Calculated properties

4H-SiC (P6_3mc), platinum interstitial defect, 4H polytype, charge +1, spin 1/2, about C1 symmetry, nucleus: C with 4 Si at 1.88 to 1.90 Å, 2.99 Å from the atom with the most spin by HSE06 hybrid DFT → principal ¹³C hyperfine coupling constant of smallest magnitude 18.2 MHz, intermediate-magnitude principal value of the ¹³C hyperfine tensor 18.2 MHz, A(¹³C) principal value (largest in magnitude) 28.8 MHz, core-polarization contribution to the ¹³C isotropic hyperfine coupling constant -3.30 MHz
cubic diamond (C), rhodium substitutional, charge 0, spin 1/2, about C3v symmetry, nucleus: C with 4 C at 1.49 to 1.56 Å and 1 Rh at 2.49 Å, 1.49 Å from the atom with the most spin, mean of 3 alike by HSE06 hybrid DFT → principal ¹³C hyperfine coupling constant of smallest magnitude -15.8 MHz, intermediate-magnitude principal value of the ¹³C hyperfine tensor -17.3 MHz, A(¹³C) principal value (largest in magnitude) -18.4 MHz, core-polarization contribution to the ¹³C isotropic hyperfine coupling constant 2.44 MHz